{"formula": "Ru₇CoAl₈", "sg": "Cmmm, No. 65", "case": "neutral vacancy on the aluminum sublattice (next to 8 Ru), 32-atom host supercell, chemical potentials taken from the elemental phases", "xc": "GGA-PBEsol", "defect formation energy [eV]": 4.6}
{"formula": "Ti₄WIn₃", "sg": "P4/mmm, No. 123", "case": "neutral indium-on-tungsten antisite defect, 32-atom host supercell, chemical potentials taken from the elemental phases", "xc": "HSE", "remark": "doubtful: it includes the strain energy of another functional's geometry", "defect formation energy [eV]": 0.3}
{"formula": "In₃GaAl₃As₇", "sg": "Imm2, No. 44", "case": "neutral vacancy on the arsenic sublattice (site 6 of 7), 28-atom host supercell, chemical potentials taken from the elemental phases", "xc": "SCAN+rVV10", "remark": "doubtful: it includes the strain energy of another functional's geometry", "defect formation energy [eV]": 3.1}
{"formula": "Ti₅Hf₂C₂N₅", "sg": "C2/m, No. 12", "case": "neutral vacancy on the titanium sublattice (site 2 of 3), 42-atom host supercell, chemical potentials taken from the elemental phases", "xc": "r²SCAN", "remark": "doubtful", "defect formation energy [eV]": 3.9}
{"formula": "Ba₂IrAgN", "sg": "P4/mmm, No. 123", "case": "neutral vacancy on the iridium sublattice, 30-atom host supercell, chemical potentials taken from the elemental phases", "xc": "optB88-vdW", "remark": "doubtful: it includes the strain energy of another functional's geometry", "defect formation energy [eV]": 2.6}
{"formula": "Sc₈CN₃S₃", "sg": "R-3m, No. 166", "case": "neutral carbon-on-nitrogen antisite defect, 60-atom host supercell, chemical potentials taken from the elemental phases", "xc": "r²SCAN", "defect formation energy [eV]": 2.2}
{"formula": "Sc2Rh6B", "sg": "Fm-3m", "case": "neutral Sc-on-Rh antisite, 36-atom cell, from the pure elements", "xc": "HSE", "remark": "doubtful: it includes the strain energy of another functional's geometry", "defect formation energy [eV]": -0.2}
{"formula": "MgZr₂Pt₂", "sg": "P4/mbm, No. 127", "case": "neutral hydrogen interstitial, 30-atom host supercell, chemical potentials taken from the elemental phases", "xc": "r²SCAN+SOC", "remark": "doubtful: it includes the strain energy of another functional's geometry", "defect formation energy [eV]": -0.4}